| compound | symmetry | method | formation energy [eV/atom] |
|---|---|---|---|
| In₂Ga₄O₉ | No. 165 | DFT-r2SCAN | -1.96 |
| Cd3BeTe4 | P-43m | DFT-HSE06 | -0.53 |
| Rb₃HgI₅ | No. 140 | HSEsol | -1.22 |
| Ti₇Ta₈RuC₁₆ | No. 2 | DFT-r2SCAN | -0.78 |
| Heusler Rh₂CuSn | - | DFT-r2SCAN | -0.36 |
| Cu₄AgZn₅ | No. 123 | DFT-r2SCAN | -0.09 |
| Zn₂GeSe₄ | No. 82 | DFT-r2SCAN | -0.60 |
| ordered MgTe₀.₂Se₀.₈ | No. 119 | DFT-r2SCAN | -1.38 |
| AgPd3S4 | P42/m | DFT-r2SCAN | -0.36 |
| Bi₂AsSe₂ | No. 12 | r²SCAN+rVV10 | -0.29 |
| BaIn₂Sb₄ | No. 14 | r²SCAN+rVV10 | -0.41 |
| KAuCd₃ | No. 107 | DFT-r2SCAN | -0.19 |
| Ca₂ThHf₆O₁₆ | No. 148 | DFT-r2SCAN | -3.75 |
| Sr16Al24O48TeSe3 | F-43m | DFT-r2SCAN | -3.23 |
| Ti₅N₂ | No. 15 | DFT-PBEsol | -1.22 |
| Ba₈Ag₇InTe₈F₈ | No. 119 | r²SCAN+rVV10 | -2.17 |
| Fe₂Al | No. 164 | DFT-r2SCAN | -0.23 |
| Y₂Ni₅Cu₅ | No. 47 | DFT-r2SCAN | -0.25 |
| Au₂Ge | No. 65 | DFT-r2SCAN | 0.15 |
| Ba₈Ge₇O₂₀(CO₄) | No. 1 | DFT-HSE06 | -2.31 |
| Ba₄CaCuSi₈B₄O₂₈ | No. 42 | DFT-r2SCAN | -2.99 |
| RaSrTi₂O₆ | No. 123 | DFT-HSE06 | -3.17 |
| Pb₃ZnNb₂O₉ | No. 8 | DFT-r2SCAN | -2.12 |
| CuNi₈Rh₁₅O₃₂ | No. 8 | r²SCAN+U | -1.00 |